{"formula": "cluster of 2 Al atoms on Si(111) terminated by a single H on each top Si atom", "xc": "r2SCAN+rVV10", "remark": "this method missed its lab check; reactions weren't searched for, so a lower one may exist", "energy of the configuration with broken surface bonds relative to the lowest-energy intact one [eV]": -1.27}
{"formula": "Ru 3-atom cluster supported on TiN(111) with a complete NH layer occupying the next layer of N sites", "xc": "r2SCAN+rVV10", "remark": "an idealized termination; this method missed its lab check; reactions weren't searched for, so a lower one may exist", "energy of the configuration with broken surface bonds relative to the lowest-energy intact one [eV]": -1.90}